Computed values

Calculations on the reaction [C2H3O2]* + Ru(cymene)(chd) → [C2H3O2]Ru(cymene)* + chd (Ru(cymene)(chd) = (1,3-cyclohexadiene)(p-cymene)ruthenium) at a full inhibitor layer of acetic acid (bound by AcOH → C2H3O2* + ½ H2; 5.6 per nm²), less one molecule per cell, on clean (100) surface of TiN (A = 1.78 nm², P = 10 Pa) with transition-state theory on optB88-vdW//r2SCAN+rVV10 (remark: not checked against measurements; a higher saddle may lie on the way; a spectator ligand has slipped on or left its metal; from a constrained structure, not a true saddle; with estimated vibrations) yield a log10 of the site-normalised net rate (s⁻¹) at 150 °C, parallel reactions not considered of -32.1, a log10 of the site-normalised net rate (s⁻¹) at 250 °C, parallel reactions not considered of -26.4 and a log10 of the site-normalised net rate (s⁻¹) at 350 °C, parallel reactions not considered of -22.6.
Calculations on the reaction [CH3S]* + HfCl4 → Cl* + [CH3S]HfCl3 at a full inhibitor layer of methanethiol (bound by MeSH + OH* → CH3S* + H2O; 3.3 per nm²), less one molecule per cell, on amorphous HfO<sub>2</sub> with 6.7 OH/nm² (A = 1.19 nm², P = 10 Pa) with transition-state theory on optB88-vdW//r2SCAN+rVV10 (remark: not checked against measurements; from a constrained structure, not a true saddle; in the adsorbed product the ligand only bridges to the surface; one patch of a glass that a learned potential made; the true top may be higher; with estimated vibrations) yield a common logarithm of the rate coefficient for the reverse process (per second) at 250 °C of 7.0.
Calculations on the reaction Ru(EtCp)2 → C14H17Ru* + H* (by C-H scission; Ru(EtCp)2 = bis(ethylcyclopentadienyl)ruthenium) on bare (100) face of copper (A = 1.01 nm², P = 10 Pa) with transition-state theory on optB88-vdW//r2SCAN+rVV10 (remark: r2SCAN+rVV10 missed its lab check on sticking probabilities; crowded by its periodic images) yield an Arrhenius activation energy E<sub>a</sub> with the adsorbed state as initial state, T = 250 °C of 0.99 eV and a log10 of the surface reaction rate constant relative to the adsorbed state, k in s⁻¹, T = 250 °C of 3.0.
With r2SCAN+rVV10, we obtain for the reaction [C2H3O2]* + HfCl4 → Cl* + [C2H3O2]HfCl3* at a full inhibitor layer of acetic acid (bound by AcOH → C2H3O2* + ½ H2; 5.2 per nm²) on clean c-TaN(100), distorted (slab cell with a surface area of 1.54 nm²) (remark: not checked against measurements; in the adsorbed product the ligand only bridges to the surface; the ideal slab's distortion is peculiar to this cell) a reaction energy to the adsorbed products, relative to the separated reactants of -1.02 eV.
With transition-state theory on r2SCAN+rVV10, we obtain for the reaction N-H* + Ir(acac)3 → N-Ir(acac)2* + Hacac (Ir(acac)3 = tris(acetylacetonato)iridium) on a-Si<sub>3</sub>N<sub>4</sub> surface bearing 4.3 NH<sub>2</sub> groups and 4.3 NH groups per nm² (A = 2.33 nm², P = 10 Pa) (remark: this method missed its lab check on sticking probabilities; its edge-sharing tetrahedra may be unusually reactive; one patch of a glass that a learned potential made; the slab has a lower form) an Arrhenius activation energy E<sub>a</sub> with the adsorbed state as initial state, T = 250 °C of 1.75 eV, a log10(A / s⁻¹) for the reaction from the adsorbed state at 250 °C of 12.1, a log10 of the surface reaction rate constant relative to the adsorbed state, k in s⁻¹, T = 250 °C of -4.7, a common logarithm of the rate coefficient for the reverse process (per second) at 250 °C of 4.7 and a log10 of the reaction probability at 250 °C of -14.7.
With transition-state theory on r2SCAN+rVV10, we obtain for the reaction Hf(NMe2)4 → C8H23HfN4* + H* (by C-H scission; Hf(NMe2)4 = tetrakis(dimethylamido)hafnium) at a full inhibitor layer of (dimethylamino)trimethylsilane (bound by SiMe3(NMe2) → SiC5H14N* + ½ H2; 2.2 per nm²) on bare (10-10) face of ruthenium (A = 0.92 nm², P = 10 Pa) (remark: not checked against measurements; crowded by its periodic images; its electronic state is in doubt; r2SCAN+rVV10's magnetism here may be an artefact; with estimated vibrations) an Arrhenius activation energy E<sub>a</sub> with the adsorbed state as initial state, T = 250 °C of 0.64 eV, a log10(A / s⁻¹) for the reaction from the adsorbed state at 250 °C of 8.4 and a log10 of the surface reaction rate constant relative to the adsorbed state, k in s⁻¹, T = 250 °C of 2.2.
With optB88-vdW//r2SCAN+rVV10, we obtain for the reaction [C6H6N]* + HfCpCl3 → Cl* + [C6H6N]Hf(C5H5)Cl2* (HfCpCl3 = trichloro(cyclopentadienyl)hafnium) at a full inhibitor layer of aniline (bound by aniline → C6H6N* + ½ H2; 2.7 per nm²) on bare (110) face of tungsten (slab cell with a surface area of 1.48 nm²) (remark: not checked against measurements; an unconfirmed saddle) an E<sub>TS</sub> relative to the separated reactants of -0.41 eV and an activation barrier relative to the adsorbed state of 0.45 eV.
Calculations on bis(ethylcyclopentadienyl)ruthenium adsorbed on hydroxylated rutile SnO2(110), with 4.7 terminal OH and 4.7 bridging OH per nm² (1.29 nm² cell, gas at 10 Pa) with transition-state theory on optB88-vdW//r2SCAN+rVV10 (remark: not checked against measurements; an electron probably moves on adsorption; sensitive to the slab's thickness) yield a log10 of the equilibrium site occupancy (fraction of sites) by the intact molecule at 250 °C, neglecting reactions of -2.9.
With r2SCAN+rVV10, we obtain for the reaction [C2H3O2]* + MoO2Cl2 → Cl* + [C2H3O2]MoO2Cl* at a full inhibitor layer of acetic acid (bound by AcOH + OH* → C2H3O2* + H2O; 4.1 per nm²) on amorphous MoO<sub>3</sub>, OH coverage 4.1 nm⁻² (native MoOx model) (slab cell with a surface area of 1.46 nm²) (remark: not checked against measurements; one patch of a glass that a learned potential made; the reference layer relaxed to a lower form) a reaction energy to the adsorbed products, relative to the separated reactants of -0.88 eV.
Calculations on the reaction O-H* + Hf(NMe2)4 → O-Hf(NMe2)3* + HNMe2 (Hf(NMe2)4 = tetrakis(dimethylamido)hafnium) at a full inhibitor layer of butylphosphonic acid (bound by BuPO3H2 → PC4H10O3* + H*; 2.8 per nm²) on wurtzite-type CoO(0001) surface with a bridging OH coverage of 5.7 nm⁻² (model of the native oxide of Co) (slab cell with a surface area of 1.40 nm²) with r2SCAN+rVV10 (remark: a surface atom is drawn up, over an unknown barrier; an unconfirmed saddle; other bonds change too) yield a d<sub>TS</sub>(H–N), reacting atoms of 1.41 Å, a d<sub>TS</sub>(Hf–O), reacting atoms of 2.21 Å, a d<sub>TS</sub>(O–H), reacting atoms of 1.13 Å and a d<sub>TS</sub>(Hf–N), reacting atoms of 2.24 Å.
With transition-state theory on rev-vdW-DF2//r2SCAN+rVV10, we obtain for the reaction MoO2Cl2 → MoO2Cl* + Cl* on Co(0001), with a full layer of H in fcc hollows (0.84 nm² cell, gas at 10 Pa) (remark: this method missed its lab check on sticking probabilities; an unconfirmed saddle; another reaction may be faster; with estimated vibrations) an Arrhenius activation energy E<sub>a</sub> with the adsorbed state as initial state, T = 250 °C of 1.51 eV, a log10 of the surface reaction rate constant relative to the adsorbed state, k in s⁻¹, T = 250 °C of -1.6, a common logarithm of the rate coefficient for the reverse process (per second) at 250 °C of 11.4 and a lg(r<sub>f</sub> / s⁻¹) per site, reverse reaction excluded, T = 250 °C of -11.0.
Calculations on the reaction Ru(tmm)(CO)3 → RuC6H6O2* + CO* (Ru(tmm)(CO)3 = tricarbonyl(trimethylenemethane)ruthenium) at a full inhibitor layer of butanethiol (bound by BuSH → C4H9S* + ½ H2; 5.0 per nm²), less one molecule per cell, on (110) face of molybdenum with a half monolayer of atomic oxygen adsorbed in threefold hollow positions (2×1 periodicity) (A = 1.82 nm², P = 10 Pa) with transition-state theory on optB88-vdW//r2SCAN+rVV10 (remark: not checked against measurements; a higher saddle may lie on the way; an unconfirmed saddle; the product can fall back, so it assumes a further step that takes 1 s; the reference layer relaxed to a lower form; with estimated vibrations) yield a log10 of the site-normalised net rate (s⁻¹) at 150 °C, parallel reactions not considered of -22.6, a log10 of the site-normalised net rate (s⁻¹) at 250 °C, parallel reactions not considered of -21.2 and a log10 of the site-normalised net rate (s⁻¹) at 350 °C, parallel reactions not considered of -20.2.